DFT results

diamond (C), point defect Ti(C), charge -1, spin 1/2, about D2d symmetry, nucleus: C with 3 C at 1.49 Å and 1 Ti at 1.85 Å, 1.85 Å from the atom with the most spin, mean of 4 alike | PBEsol on HSE06 geometries | isotropic ¹³C hyperfine coupling constant: -8.91 MHz | axial component b of the carbon-13 hyperfine tensor (A∥ = a + 2b): 0.68 MHz | site spin magnetisation (Voronoi-cell integration): 0.017 electrons
3C-SiC, point defect N(i), 3C polytype, charge +2, spin 1/2, about C2v symmetry, nucleus: C with 4 Si at 1.84 to 1.90 Å, 3.66 Å from the atom with the most spin, mean of 4 alike | r2SCAN on HSE06 geometries (remark: in a test radical the isotropic part was over 25% off the all-electron value) | isotropic ¹³C hyperfine coupling constant: 8.42 MHz | axial component b of the carbon-13 hyperfine tensor (A∥ = a + 2b): 2.92 MHz